the TS for N hopping inward at the stepped Ru(10-15) face (most weakly bound N adatom at a coverage of 9.9 atoms/nm² (10 per cell), the rest remaining adsorbed, between its most stable surface site and its most stable subsurface site within 2.15 Å of the surface) was studied in rev-vdW-DF2 (remark: the saddle leads to a state with another adatom moved), where its vertical position of N above the clean surface's outermost atoms equals -0.73 Å, its shortest N–Ru distance equals 1.86 Å, its shortest distance from this nitrogen atom to another nitrogen atom of the layer equals 2.73 Å and its Bader charge on N equals -0.88 e.
Within rev-vdW-DF2, N at a subsurface interstitial site of the Si-terminated C49-TiSi₂(021) surface (axes a < c < b, 1.2 N atoms/nm², most stable site up to 2.37 Å deep) (remark: the real surface would probably be partly covered by its own adatoms) is found to have a vertical position of N above the clean surface's outermost atoms of -2.63 Å, a shortest N–Si distance of 1.79 Å, a shortest N–Ti distance of 1.98 Å and a Bader charge on N of -2.13 e.
an interstitial N atom beneath the TaSi₂(10-12) surface with Si termination (9.8 N/nm² adlayer (10 per cell), weakest-bound atom placed in its most stable position 2.15 to 4.3 Å beneath the surface, all others adsorbed) was studied in rev-vdW-DF2 (remark: the layer reconstructs the surface, and other reconstructions may be lower), where its vertical position of N above the clean surface's outermost atoms equals -2.35 Å, its shortest N–Si distance equals 1.76 Å, its shortest N–Ta distance equals 2.01 Å, its shortest distance from this nitrogen atom to another nitrogen atom of the layer equals 2.84 Å and its Bader charge on N equals -1.90 e.
Within rev-vdW-DF2, an interstitial N atom beneath the NbSi₂(10-12) surface with Si termination (1.0 × 10¹⁴ N atoms/cm², most stable position down to a depth of 2.15 Å) is found to have a vertical position of N above the clean surface's outermost atoms of -1.36 Å, a shortest N–Si distance of 1.74 Å, a shortest N–Nb distance of 2.18 Å and a Bader charge on N of -2.06 e.
N at a subsurface interstitial site of the Al/Ru-terminated RuAl(110) surface (1.3 × 10¹⁴ N atoms/cm², most stable position down to a depth of 2.15 Å) was studied in rev-vdW-DF2, where its vertical position of N above the clean surface's outermost atoms equals -0.88 Å, its shortest N–Al distance equals 1.89 Å, its shortest N–Ru distance equals 2.08 Å and its Bader charge on N equals -1.63 e.
Within rev-vdW-DF2, subsurface N (interstitial) at stepped Rh(211) (1.4 × 10¹⁴ N atoms/cm², most stable position down to a depth of 2.15 Å) is found to have a vertical position of N above the clean surface's outermost atoms of -0.86 Å, a shortest N–Rh distance of 1.82 Å and a Bader charge on N of -0.71 e.